Computed values

perovskite-type CaTiO3 in which lanthanum replaces 2 of the calcium atoms and gallium replaces 2 of the titanium atoms in 8 formula units (unstressed Pm structure, one quasi-random configuration, a ≤ b ≤ c in pseudocubic notation) was studied in PBEsol (remark: not checked against measurements; the perovskite cell's tilts and polarity may come from its cation order), where its average bond angle at anions shared by neighboring octahedra equals 154.9 deg and its largest deviation of α, β or γ from 90° equals 0.6 deg.
Within PBEsol, Ruddlesden-Popper Ca2ZrO4 (stress-free, space group Pbca, the ideal Ruddlesden-Popper cell's axes a ≤ b) (remark: not checked against measurements) is found to have an average bond angle at anions shared by neighboring octahedra of 146.5 deg and a largest deviation of α, β or γ from 90° of 1.4 deg.
Within LDA, Ca-substituted perovskite BaTiO3 (6 Ca on Ba sites per 8 formula units) (one quasi-random supercell, stress: none, space group: P42mc, pseudocubic axes: a ≤ b ≤ c) (remark: not checked against measurements; the perovskite cell's tilts and polarity may come from its cation order) is found to have an average bond angle at anions shared by neighboring octahedra of 158.2 deg.
RP Ca2HfO4 (stress-free, space group Pbca, the ideal Ruddlesden-Popper cell's axes a ≤ b) was studied in r2SCAN+rVV10 (remark: not checked against measurements), where its average bond angle at anions shared by neighboring octahedra equals 147.7 deg and its largest deviation of α, β or γ from 90° equals 1.3 deg.
Within PBEsol, perovskite-type CaTiO3 in which lanthanum replaces 2 of the calcium atoms and aluminum replaces 2 of the titanium atoms in 8 formula units (P1, one SQS, σij = 0, pseudocubic frame with a ≤ b ≤ c) (remark: not checked against measurements; the perovskite cell's tilts and polarity may come from its cation order) is found to have an average bond angle at anions shared by neighboring octahedra of 157.5 deg and a largest deviation of α, β or γ from 90° of 0.3 deg.
RP Ca4Hf3O10 (P21/c space group, no applied stress, a ≤ b in the frame of the ideal RP cell) was studied in r2SCAN+rVV10 (remark: not checked against measurements; the Ruddlesden-Popper cell can't hold tilts that may lower it), where its average bond angle at anions shared by neighboring octahedra equals 146.7 deg and its largest deviation of α, β or γ from 90° equals 1.7 deg.
Ruddlesden-Popper Ba4Sn3O10 (stress-free, space group I4/mmm, the ideal Ruddlesden-Popper cell's axes a ≤ b) was studied in PBEsol (remark: not checked against measurements), where its average bond angle at anions shared by neighboring octahedra equals 179.1 deg.
Ca-substituted perovskite SrTiO3 (4 Ca on Sr sites per 8 formula units) (single SQS, (001) film under +1% biaxial strain, space group Pm, pseudocubic axes a ≤ b) was studied in PBEsol (remark: not checked against measurements; the perovskite cell's tilts and polarity may come from its cation order; for one orientation of the dopants), where its average bond angle at anions shared by neighboring octahedra equals 160.1 deg.